| formula | method | valence offset (film less substrate) [eV] | conduction offset (film less substrate) [eV] |
|---|---|---|---|
| InGaAs2(100) (P-4m2) [zincblende (110)]/indium nitride (11-20) (P63mc) interface | r²SCAN+rVV10 with HSE06 band edges | 1.23 | 1.10 |
| lanthanum oxychloride (001) (P4/nmm)/strontium sulfide (100) (Fm-3m) interface | r²SCAN+rVV10 with HSE06 band edges | -1.78 | 0.403 |
| potassium bromide (100) (Fm-3m)/potassium selenide (110) (Fm-3m) interface, coincidence cell 2 | r²SCAN+rVV10 with HSE06 band edges | -1.93 | 0.623 |
| Pm-3m RbCaF3(100) on P4/nmm LaSF(001) | r²SCAN+rVV10 with HSE06 band edges | -4.59 | 1.78 |
| Fm-3m KCl(100) on F-43m InAs(110), fit 2 | r²SCAN+rVV10 with HSE06 band edges | -3.08 | 3.23 |
| hafnium silicate (110) (I41/amd)/Ca4P2O(001) (I4/mmm) interface | r²SCAN+rVV10 with HSE06 band edges | -4.59 | 0.661 |
| Fm-3m SrF2(111) on Pm-3m KZnF3(100), fit 4 | r²SCAN+rVV10 with HSE06 band edges | -1.99 | 0.699 |
| indium fluoride (10-14) (R-3c)/MgSe2(110) (Pa-3) interface | r²SCAN+rVV10 with HSE06 band edges | -4.69 | -0.920 |